First-principles data

compound & symmetry & measured & functional & result \\
\hline
Zr2Nb3C4O & R-3m & - & GGA-PBEsol & density 7.57 g/cm³; energy above competing phases 81 meV/atom; states at Fermi level 0.37 per eV per atom \\
beryllium titanium nitride Be3Ti4N6 & R3m & - & r²SCAN & density 4.55 g/cm³; energy above competing phases 57 meV/atom; cohesive energy 6.14 eV/atom; states at Fermi level 0.24 per eV per atom \\
Hf4BN3 & Pm-3m & - & r²SCAN & density 13.15 g/cm³; energy above competing phases 0 meV/atom; cohesive energy 7.42 eV/atom; states at Fermi level 0.26 per eV per atom \\
tin oxide SnO2 & Pbcn & SnO2 (P42/mnm): density = 6.95 g/cm³ (298 K), cohesive energy = 1381.1 kJ/mol (enthalpy of atomisation at 298.15 K) & r²SCAN & density 6.95 g/cm³; energy above competing phases 11 meV/atom; cohesive energy 4.84 eV/atom \\
TiSe3O8 & Ia-3 & - & r2SCAN+rVV10 & density 4.36 g/cm³; energy above competing phases 68 meV/atom; cohesive energy 4.36 eV/atom \\
CuAuAl2O4 & P-6m2 & - & r2SCAN+U & density 7.45 g/cm³; energy above competing phases 59 meV/atom \\
NaSn3OsF3 & R3m & - & r²SCAN & density 7.40 g/cm³; energy above competing phases 108 meV/atom; cohesive energy 4.23 eV/atom \\
SiO2 & C2 & SiO2 (hexagonal): density = 2650 kg/m³ (298 K); SiO2 (α-tridymite): cohesive energy = 6.3675 eV per atom (0 K) & r²SCAN & density 2.23 g/cm³; energy above competing phases 9 meV/atom; cohesive energy 6.46 eV/atom \\
lithium barium carbide LiBaC12 & P6/mmm & - & r²SCAN & density 3.28 g/cm³; energy above competing phases 1 meV/atom; cohesive energy 6.87 eV/atom; states at Fermi level 0.19 per eV per atom \\
Sc3BeB5 & P-62m & - & r²SCAN & density 3.44 g/cm³; energy above competing phases 59 meV/atom; cohesive energy 5.93 eV/atom; states at Fermi level 0.29 per eV per atom \\
potassium zinc tin germanide K4Zn2Sn12Ge9 & P42/mmc & - & r²SCAN & density 5.06 g/cm³; energy above competing phases 19 meV/atom; cohesive energy 3.14 eV/atom \\
SrMnSbO6 & P312 & - & r²SCAN & density 4.89 g/cm³; energy above competing phases 113 meV/atom; cohesive energy 4.71 eV/atom \\